{"compound": "Cu2BeGeTe4", "space_group": "I-4, No. 82", "method": "derived from HSE06, and from the study of doping limits (r2SCAN+rVV10, against HSE06's band edges)", "Fermi energy range ΔEF between the two doping limits [eV]": 0.64}
{"compound": "MgTiN2 (magnesium titanium nitride)", "space_group": "R-3m, No. 166", "method": "derived from HSE06, and from the study of doping limits (r2SCAN, against HSE06's band edges)", "Fermi energy range ΔEF between the two doping limits [eV]": 0.78}
{"compound": "ordered Mg0.25Cd0.75S", "space_group": "Pmn21, No. 31", "method": "derived from HSE06, and from the study of doping limits (r2SCAN+rVV10, against HSE06's band edges)", "Fermi energy range ΔEF between the two doping limits [eV]": 3.19}
{"compound": "ordered Mg0.5Hg0.5SiP2", "space_group": "I-4, No. 82", "method": "derived from HSE06, and from the study of doping limits (r2SCAN+rVV10, against HSE06's band edges)", "Fermi energy range ΔEF between the two doping limits [eV]": 1.44}
{"compound": "Cd3ZnO4", "space_group": "Pmn21", "method": "derived from HSE06, and from the study of doping limits (r2SCAN, against HSE06's band edges)", "Fermi energy range ΔEF between the two doping limits [eV]": 3.23}
{"compound": "ordered Ba0.875Sr0.125TiO3", "space_group": "I4mm, No. 107", "method": "derived from HSE06, and from the study of doping limits (r2SCAN, against HSE06's band edges)", "Fermi energy range ΔEF between the two doping limits [eV]": 3.35}
{"compound": "ordered MgSe0.5S0.5", "space_group": "R-3m, No. 166", "method": "derived from HSE06, and from the study of doping limits (r2SCAN+rVV10, against HSE06's band edges)", "Fermi energy range ΔEF between the two doping limits [eV]": 3.22}
{"compound": "lanthanum hafnate pyrochlore", "method": "derived from HSE06, and from the study of doping limits (r2SCAN, against HSE06's band edges)", "Fermi energy range ΔEF between the two doping limits [eV]": 3.97}
{"compound": "NdZnSbO", "space_group": "P4/nmm, No. 129", "method": "derived from HSE06, and from the study of doping limits (r2SCAN, against HSE06's band edges)", "Fermi energy range ΔEF between the two doping limits [eV]": 1.48}
{"compound": "B1 magnesium selenide", "method": "derived from HSE06, and from the study of doping limits (r2SCAN+rVV10, against HSE06's band edges)", "Fermi energy range ΔEF between the two doping limits [eV]": 3.13}
{"compound": "epsilon-silver vanadium oxide", "method": "derived from HSE06, and from the study of doping limits (r2SCAN, against HSE06's band edges)", "Fermi energy range ΔEF between the two doping limits [eV]": 1.37}
{"compound": "Ca2LaTaO6 (calcium lanthanum tantalum oxide)", "space_group": "Pc, No. 7", "method": "derived from HSE06, and from the study of doping limits (r2SCAN, against HSE06's band edges)", "Fermi energy range ΔEF between the two doping limits [eV]": 2.18}